Simulation summary

1. a-As40Se10S50 (at.%): r2SCAN+rVV10 (remark: a learned potential made the glass) density 3.346 g/cm³, Young's modulus 15.3 GPa, mean coordination 2.40, mean bond length 2.308 Å, formation energy -0.0612 eV/atom
2. a-Ge26Te14Se60: r2SCAN+rVV10 (remark: a learned potential made the glass) density 4.458 g/cm³, Young's modulus 17.1 GPa, mean coordination 2.54, mean bond length 2.429 Å, formation energy -0.141 eV/atom
3. a-(SnO2)0.447(In2O3)0.176(ZrO2)0.294(WO3)0.082: r2SCAN meta-GGA (remark: a learned potential made the glass) static dielectric constant 17.2
4. a-(Bi2O3)0.333(ZrO2)0.467(HfO2)0.2: r2SCAN+rVV10 (remark: a learned potential made the glass) density 7.705 g/cm³, Young's modulus 78.2 GPa, mean coordination of the cations 5.76, mean bond length 2.198 Å, formation energy -2.59 eV/atom
5. a-(In2O3)0.393(GeO2)0.326(ZnO)0.193(Al2O3)0.089: r2SCAN+rVV10 (remark: a learned potential made the glass) density 5.732 g/cm³, Young's modulus 99.8 GPa, mean coordination of the cations 5.07, mean bond length 2.029 Å, formation energy -1.91 eV/atom
6. a-(TiO2)0.649(Bi2O3)0.196(Ga2O3)0.115(Ta2O5)0.041: r2SCAN+rVV10 (remark: a learned potential made the glass) density 6.032 g/cm³, Young's modulus 89.4 GPa, mean coordination of the cations 5.46, mean bond length 2.058 Å, formation energy -2.59 eV/atom
7. a-Si0.89Sr0.11O0.171N1.146: r2SCAN with HSE06's shift (remark: a learned potential made the glass) calculated Tauc gap 4.57 eV, refractive index at 633 nm 1.966
8. a-(ZnO)0.656(SnO2)0.251(In2O3)0.093: r2SCAN+rVV10 (remark: a learned potential made the glass) density 6.170 g/cm³, Young's modulus 104 GPa, mean coordination of the cations 4.83, mean bond length 2.040 Å, formation energy -1.66 eV/atom
9. a-(HfO2)0.75(MgO)0.25: r2SCAN meta-GGA (remark: a learned potential made the glass) static dielectric constant 17.8
10. amorphous Al38Hf33Si29 oxynitride with 32% N: r2SCAN with HSE06's shift (remark: a learned potential made the glass) calculated Tauc gap 4.33 eV, refractive index at 633 nm 1.953
11. amorphous Ge20Ag19Te61: r2SCAN with HSE06's shift (remark: a learned potential made the glass) refractive index at 1550 nm 4.962
12. amorphous Hf35Zr29Al20Si16 oxynitride with 40% N: r2SCAN meta-GGA (remark: a learned potential made the glass) static dielectric constant 21.6
13. amorphous Si50Al35La15 oxide: r2SCAN with HSE06's shift (remark: a learned potential made the glass) refractive index at 633 nm 1.650
14. amorphous 42.9La2O3-57.1TiO2 (mol%): r2SCAN meta-GGA (remark: a learned potential made the glass) static dielectric constant 24.7
15. a-As40Sb18Se29S13: r2SCAN with HSE06's shift (remark: a learned potential made the glass; this method failed a lab check: Tauc gap, between like materials) calculated Tauc gap 1.14 eV
16. a-(TiO2)0.719(HfO2)0.24(Ta2O5)0.042: r2SCAN+rVV10 (remark: a learned potential made the glass) density 5.649 g/cm³, Young's modulus 111 GPa, mean coordination of the cations 5.80, mean bond length 1.988 Å, formation energy -3.35 eV/atom